Computed values

a-SiO2 surface with OH coverage of 4.1 nm⁻², etch step (*O)2Si(OH)2 + H2O(g) + H2O(g) → (*O)Si(OH)3 + *OH + H2O(g) (H2O breaking the Si-O back bond, with a second H2O as the proton's relay; once the site has reacted with 1 H2O), Si site, reactant r(Si-O) = 1.62, 1.63, 1.63, 1.64 Å, rupture of the 1.63 Å bond, A_cell = 1.45 nm² / HSE06-D3(BJ)//r²SCAN+rVV10 (remark: one patch of a glass that a learned potential made; one site of one small amorphous model; the surface is metastable, as it has a lower form) / calculated gap of the thin slab with its surface states (before the step): 7.13 eV / highest occupied level of the slab (before the step, relative to vacuum): -8.86 eV / lowest unoccupied level of the slab (before the step, relative to vacuum): -1.73 eV / calculated gap of the thin slab with its surface states (at the transition state): 6.76 eV / calculated gap of the thin slab with its surface states (after the step, with any gaseous product gone): 7.25 eV / highest occupied level of the slab (after the step, with any gaseous product gone, relative to vacuum): -8.81 eV
H-covered Si(111), reaction SiCl4(g) + H* → SiCl3* + HCl(g) (exchange with a surface group; the two bonds swap partners) at a surface Si atom, 1.15 nm² cell / HSE06-D3(BJ)//r²SCAN+rVV10 (remark: its k-points omit Γ, so the gap may be too wide) / calculated gap of the thin slab with its surface states (before the step): 1.68 eV / highest occupied level of the slab (before the step, relative to vacuum): -5.24 eV / lowest unoccupied level of the slab (before the step, relative to vacuum): -3.56 eV / calculated gap of the thin slab with its surface states (at the transition state): 1.66 eV / calculated gap of the thin slab with its surface states (after the step, with any gaseous product gone): 1.68 eV / highest occupied level of the slab (after the step, with any gaseous product gone, relative to vacuum): -5.58 eV